DFT results

θ-CuAl₂ [I4/mcm], Mg dopant on an Al site | r2SCAN (remark: not checked against measurements) | algebraically smallest eigenvalue of P_ij, the elastic dipole tensor (positive if the crystal expands): 2.2 eV | P_2, elastic dipole tensor eigenvalue with P_1 ≤ P_2 ≤ P_3 (positive for expansion): 2.5 eV | highest principal component of the elastic dipole tensor, P_max (positive for expansion of the host): 3.9 eV
amorphous-phase InGaZnO₄, Ga atom (bonded to 4 O; 3.49 Å from the defect) at an O vacancy (charge 0; the missing O was bonded to 3 In; nearest metals In at 1.7 Å, In at 1.8 Å, In at 2.1 Å, Zn at 3.1 Å and In at 3.2 Å) | HSE06 on r2SCAN geometries (remark: such values missed their lab check; a learned potential made the glass) | ⁷¹Ga NMR quadrupolar coupling parameter C_Q: -16.1 MHz
surface reaction CH₂CCHC(ads) + O(ads) → CHCCHC(ads) + OH(ads) on Rh(111) | optB88-vdW//rev-vdW-DF2 (remark: the same calculation in rev-vdW-DF2 missed its lab check) | activation barrier with respect to the separately adsorbed reactants: 1.59 eV
otherwise hydrogen-covered silicon (001)-(2×1) surface, reaction SiH2Cl2(g) → SiH2Cl* + Cl* (dissociative adsorption; SiH2Cl goes to the Si atom and Cl to the Ga atom) at the two atoms of one dimer (bare Si and bare Ga), 2.36 nm² supercell | r2SCAN+rVV10 | zero-point correction to E_a from the adsorbed state: -0.02 eV | zero-point vibrational contribution to the energy of the activated complex, relative to the separated reactants: 0.00 eV | ZPE shift of the initial-state adsorption energy (before reaction): 0.02 eV | ZPE contribution to the overall reaction energy, from the separated reactants to the product: -0.01 eV
atomic N adsorbed on Si0.5Ge0.5(100)-(2×1), with one H on each dimer atom, coverage of 0.82 × 10¹⁴ cm⁻² | RPBE-D3//r2SCAN+rVV10 (remark: not checked against measurements; one random arrangement of the alloy; at best metastable, as a reacted form is lower in r2SCAN+rVV10; a bond of the surface opens) | electronic adsorption energy ΔE_ads, exothermic negative: -4.26 eV | E_ad referenced to 0.5 N₂: 0.80 eV
the gas-phase dissociative electron attachment e⁻ + MgBr(NH2) → MgBr + NH2⁻ | B2GP-PLYP-D3(BJ)//ωB97X-D3(BJ) (remark: not checked against measurements) | thermochemical threshold at 0 K: 2.81 eV
amorphous Si3N4 with 4.3 NH2 and 4.3 NH per nm², carrying the product of N-H* + Ru(C6H6)(chd) → N-Ru(C6H6)(chd·H)*, reaction Ru(C6H6)(chd·H)* + H2 → RuH(C6H6)* + chd·H2, surface cell area 1.16 nm² | HSE06-D3(BJ)//r2SCAN+rVV10 (remark: not checked against measurements; a lower path may exist; a spin crossing wasn't calculated; its edge-sharing tetrahedra may be unusually reactive; one patch of a glass that a learned potential made; the precursor's own reaction is doubtful; the slab has a lower form) | E_a from the adsorbed state: 0.49 eV | transition-state energy relative to the separated reactants: 0.34 eV
Mn at the Σ11 (332)[11̄0] STGB of Cu (fcc), solute coverage of 0.83 nm⁻² | r2SCAN (remark: this method missed its lab check) | lowest segregation energy E_seg,min with respect to the most stable solute site in bulk Cu (negative if bound): -0.25 eV